Simulation summary

formula; space group; system; theory; remark; result
ScRhPtSn; I-4m2; (100) surface, 4.2 Å film; PET-MAD-S 1.6 (machine-learned potential); -; surface formation energy 1.3 J/m^2
Hf4GePN2; P-6m2; neutral P vacancy, 32-atom cell, from the pure elements; DFT-PBEsol; -; formation enthalpy 3.3 eV
Y2Sc2AlN5; C2/m; (100) surface, 4.7 Å film; DFT-r2SCAN; -; "mean nearest-neighbour distance 2.034 Å; film thickness measured between the outermost atomic centers 3.354 Å; minimum interatomic distance 1.873 Å"
Ag₂CdSiS₂Se₂; #5; selenium-site tellurium (Te_Se), 1 in 8; evGW@r²SCAN; -; "calculated largest eigenvalue gap in the neighborhood of the Fermi level 1.496 eV; calculated energy gap between occupied and unoccupied states 1.496 eV"
Zr₄PtZn (100); #12; 10.9 Å film; DFT-PBEsol; -; surface formation energy 2.2 J/m^2
AgSn; #87; -; DFT-PBEsol; -; ΔH_f 0.0 eV/atom
Ca₂Cu₄Ga₃Si; #115; copper-site gold (Au_Cu) (site 1 of 3), 25% Au; DFT-r2SCAN; doubtful; near-Fermi-level density of states (DOS, window half-width ≈ 0.4 eV) 0.374 states/eV per atom
ZrTi₅ (101̄0); #189; 8.9 Å film; DFT-r2SCAN; -; surface formation energy 2.1 J/m^2
La₄Rh₃; #220; neutral lanthanum vacancy defect (v_La), 28-atom cell, La-rich; DFT-HSE06; doubtful: it includes the strain energy of another functional's geometry; formation enthalpy 2.9 eV
Rh₆CoCuGa₈; #139; -; DFT-r2SCAN; -; "near-Fermi-level density of states (DOS, window half-width ≈ 0.4 eV) 0.355 states/eV per atom; spin polarisation near the Fermi level -4.49 %; largest single-site spin moment (m_max) 1.189 μB; ΔH_mix relative to Rh₃CoGa₄ (P4/mmm) and Rh₃CuGa₄ (P4/mmm) 10.11 meV per atom"
WVS2Se2; P3m1; neutral Se vacancy (site 2 of 4), 36-atom cell, from the pure elements; r²SCAN+D3(BJ); -; formation enthalpy 3.0 eV
UCuGa (101̄0); #194; 4.0 Å film; DFT-HSE06; doubtful; E_vac − E_F 4.5 eV